Calculated properties

We ran r²SCAN on La substituting for Sr in Sr2N2I (space group P-1) (1 in 12) and found that its density of states within about 0.4 eV of the Fermi level is 0.363 states/eV per atom. We ran HSE06 on cobalt diselenide (001) (space group Fd-3m, No. 227) (9.6 Å film) and found that its density of states within about 0.2 eV of the Fermi level is 0.502 states/eV per atom. We ran GGA-PBEsol on the Ta-Ti-Tl compound Ta3Ti2Tl3 (space group Amm2, No. 38) and found that its mean distance from Ta to its 12 nearest neighbours is 2.988 Å. We ran GGA-PBEsol on the (100) surface of SrAg5Se4 (space group Immm) (6.3 Å film) and found that its density of states within about 0.2 eV of the Fermi level is 0.279 states/eV per atom.